First-principles data

Ba7CaPt8Te8O48 [P312], (11-20) slab by r²SCAN => surface energy γ 1.68 J/m²
ZrN [P63/mmc], (10-11) slab by GGA-PBEsol => surface energy γ 2.29 J/m²